Computed values

[HSE06] InAl4Sb4As (Cm): mean distance from the As site to its 4 nearest neighbours = 2.519 Å
[r2SCAN] Ga2Al2N3As (Cm): mean distance from the As site to its 4 nearest neighbours = 2.282 Å